Simulation summary

ordered Mg0.5Hg0.5O in R-3m; r2SCAN meta-GGA (remark: without LO-TO splitting); maximum zone-center phonon frequency (no LO-TO splitting) 682 cm⁻¹